When Cu₂HgSiSeS₃ [Cm] (temperature: 300, mass of: Hg, mass: 24.3) is calculated with Boltzmann equation in r2SCAN, with Hg's mass set to 24.3, the κ_l,avg (300 K, BTE, r2SCAN, mass of one element modified) is 2.37 W m-1 K-1, the lattice thermal conductivity along the most conductive direction at 300 K (BTE, r2SCAN, atomic mass of one element changed) is 2.76 W m-1 K-1, the smallest principal component of the lattice thermal conductivity tensor at 300 K from the Boltzmann transport equation with r²SCAN and a modified mass for one element is 1.69 W m-1 K-1, the κ_lat anisotropy ratio (max/min) at 300 K from the r2SCAN phonon BTE with mass substitution on a single element is 1.63, the direction-averaged κ_L at 300 K without isotope scattering (r2SCAN phonon BTE, modified atomic mass for one element) is 2.39 W m-1 K-1 and the average phonon linewidth-to-frequency ratio at 300 K from the r2SCAN Boltzmann transport equation with the mass of one element modified is 4.43 %.
When K₂AgP [Cmcm] (temperature: 300, mass of: Ag, mass: 197.0) is calculated with Boltzmann equation in r2SCAN, with Ag's mass set to 197, the κ_l,avg (300 K, BTE, r2SCAN, mass of one element modified) is 1.47 W m-1 K-1, the lattice thermal conductivity along the most conductive direction at 300 K (BTE, r2SCAN, atomic mass of one element changed) is 1.74 W m-1 K-1, the smallest principal component of the lattice thermal conductivity tensor at 300 K from the Boltzmann transport equation with r²SCAN and a modified mass for one element is 1.27 W m-1 K-1, the κ_lat anisotropy ratio (max/min) at 300 K from the r2SCAN phonon BTE with mass substitution on a single element is 1.37, the direction-averaged κ_L at 300 K without isotope scattering (r2SCAN phonon BTE, modified atomic mass for one element) is 1.48 W m-1 K-1 and the average phonon linewidth-to-frequency ratio at 300 K from the r2SCAN Boltzmann transport equation with the mass of one element modified is 3.36 %.
We ran Boltzmann equation in r2SCAN+rVV10, with Sc's mass set to 200 on ScTe₂ [P3̄m1] (temperature: 300, mass of: Sc, mass: 200.0) (remark: without scattering by electrons; metallic, and in good metals electrons carry most of the heat; the lattice part leaves out scattering by electrons, so may be too high) and found that its κ_l,avg (300 K, BTE, r2SCAN, mass of one element modified) is 3.33 W m-1 K-1, its lattice thermal conductivity along the most conductive direction at 300 K (BTE, r2SCAN, atomic mass of one element changed) is 4.42 W m-1 K-1, its smallest principal component of the lattice thermal conductivity tensor at 300 K from the Boltzmann transport equation with r²SCAN and a modified mass for one element is 1.15 W m-1 K-1, its κ_lat anisotropy ratio (max/min) at 300 K from the r2SCAN phonon BTE with mass substitution on a single element is 3.85, its direction-averaged κ_L at 300 K without isotope scattering (r2SCAN phonon BTE, modified atomic mass for one element) is 3.35 W m-1 K-1 and its a-axis lattice thermal conductivity κ_lat at 300 K with mass substitution on one element (r2SCAN, phonon BTE) is 4.42 W m-1 K-1.
When Zn₃GaAlO₆ [R3m] (temperature: 300, grain: 20, mass of: Ga, mass: 114.8) is calculated with Boltzmann equation in r2SCAN, with Ga's mass set to 114.8, the κ_l,avg (300 K, BTE, r2SCAN, mass of one element modified) is 12.75 W m-1 K-1, the lattice thermal conductivity along the most conductive direction at 300 K (BTE, r2SCAN, atomic mass of one element changed) is 14.63 W m-1 K-1, the smallest principal component of the lattice thermal conductivity tensor at 300 K from the Boltzmann transport equation with r²SCAN and a modified mass for one element is 8.98 W m-1 K-1, the κ_lat anisotropy ratio (max/min) at 300 K from the r2SCAN phonon BTE with mass substitution on a single element is 1.63, the direction-averaged κ_L at 300 K without isotope scattering (r2SCAN phonon BTE, modified atomic mass for one element) is 13.24 W m-1 K-1 and the average phonon linewidth-to-frequency ratio at 300 K from the r2SCAN Boltzmann transport equation with the mass of one element modified is 2.00 %.